With PET-OMat-S (machine-learned potential), we obtain for IrRu3 (space group Pm-3m) a formation energy of 0.03 eV per atom.
With PET-OMat-S (machine-learned potential), we obtain for RhPdZnGa (space group P4mm) a formation energy of -0.59 eV per atom.